Q: What does r²SCAN+rVV10 give for anatase TiO2 with 1 In for Ti and 1 interstitial H in 8 formula units (lowest arrangement found, stress-free, space group Cm, the ideal anatase cell's axes a ≤ b) (remark: this method missed its lab check)?
A: The soft-mode frequency along a is 107 cm-1, the soft-mode frequency along b is 59 cm-1, the soft-mode frequency along c is 117 cm-1, the soft-mode share of the ionic permittivity along a is 0.38, the soft-mode share of the ionic permittivity along b is 0.18 and the soft-mode share of the ionic permittivity along c is 0.12.